First-principles data

According to PET-OMat-S (machine-learned potential), Sr2MnReSi2 in P-4m2 (remark: doubtful: the cell and its end members may not have kept one structure) has an E_mix (ref. SrMnSi and SrReSi, both P4/nmm) of -21.87 meV atom⁻¹.